Simulation summary

Formula, Space group, System, Functional, Remark, Result
"thermal ALD of TaSi2 on Si-terminated TaSi2(10-12) from TaH3Cp2, then Si3H8", -, "doses: 10 Pa for 2 s then 100 Pa for 10 s, with 5 s purges", a mean-field microkinetic model on r²SCAN+rVV10//rev-vdW-DF2 (worse than guessing on published processes), "this model missed its lab check; the model has no sink for the precursor's carbon, so any that stays limits growth; saturation is unsure, as dense layers rebuild the surface; no growth of TaSi2, with solid SiC favoured; that may be false, as this functional puts deposition too far uphill", net Si growth per cycle at 100 °C 0.00 atoms/nm²; net Ta growth per cycle at 100 °C 0.00 atoms/nm²; net Si growth per cycle at 200 °C 0.00 atoms/nm²; net Ta growth per cycle at 200 °C 0.00 atoms/nm²; net Si growth per cycle at 300 °C 0.00 atoms/nm²; net Ta growth per cycle at 300 °C 0.00 atoms/nm²
reaction Mo((CH3)3CN)2(N(CH3)2)2* + H* → Mo((CH3)3CN)2(N(CH3)2)* + HN(CH3)2* on Mo/Si-terminated tetragonal MoSi2(110), -, -, rev-vdW-DF2, -, molybdenum-nitrogen distance in the activated complex (bond being broken) 3.14 Å; N-H separation at the saddle point for the nascent bond 1.55 Å; magnitude of the TS imaginary frequency with the slab atoms held fixed 709 cm^-1; Bader charge on the adsorbate in the transition state (net) -0.83 e; ZPE(TS) − ZPE(reactant state) -0.04 eV
Ta solute at the Rh(111)∥BLG coincidence-lattice interface, -, "Rh-site substitution (most compressed site), one solute atom every 0.81 nm², 13:16 lattice match of surface cells, rotated 13.9°, graphene under -1.6% and -1.6% strain", r²SCAN+rVV10, "not checked against measurements; an idealized interface, with no sites tried inside the graphene", segregation energy relative to a substitutional site in bulk Rh (negative = favorable segregation) -0.45 eV
pristine (2×2) adatom–rest-atom Si(111) slab after HCl adsorption at 5.9 per nm², -, 1.53 nm² slab cell, HSE06//r²SCAN+rVV10, "a rebuilt layer, which a real surface needn't reach; r2SCAN+rVV10 missed its lab check on level shifts", "vacuum level shift relative to the unmodified surface, referenced to the electrostatic potential deep in the slab 0.46 eV"
NbP, "I41md, no. 109", "NbAs-type phase, stretched in the [001] direction under uniaxial stress conditions", RPBE, not checked against measurements, engineering strain corresponding to the ideal tensile strength 32.5 %
SiC, P63mc, "wurtzite structure, in tension along [10-10], other stresses relaxed", r²SCAN, -, transverse strain along [-12-10] at 15% tensile strain -1.3 %; transverse strain along [-12-10] at 17.5% tensile strain -1.3 %; transverse strain along [-12-10] at 20% tensile strain -1.2 %
amorphous HfO2 on amorphous InGaZn4O7, -, Ga atom (bonded to 4 O at 1.85 to 1.87 Å; 3.8 Å from the defect's centre; 1.8 Å into the amorphous InGaZn4O7 from the interface) at an O vacancy with added 2 H (charge +4; 2.0 Å into the amorphous InGaZn4O7 from the interface) in a stack, HSE06, one small model of the interface; includes a wider rearrangement of the stack; the passivant doesn't stay bonded at the defect, "gallium partial atomic charge (IAO scheme, ground state) 1.00 e"
a-In–Ga–Zn–O with cation ratio In:Ga:Zn = 4:2:3, -, "H atom (neighbours Ga at 1.59 Å (which has 3 O), In at 2.18 Å (5 O); nearest O at 2.45 and 2.55 Å) at an O vacancy holding one H (charge -1; as H on metal; the missing O was bonded to 2 In and 1 Ga; nearest metals In at 1.8 Å, In at 1.8 Å, Ga at 2.1 Å, In at 3.1 Å and Ga at 3.2 Å)", LAK on r²SCAN geometries, "such values missed their lab check, which had only other elements; a learned potential made the glass; it may ionize in a larger cell; metals trap two of the electrons, and in HSE06 such forms are almost never as stable as charge +1", C_Q(²H) 0.081 MHz; electric field gradient asymmetry parameter 0.06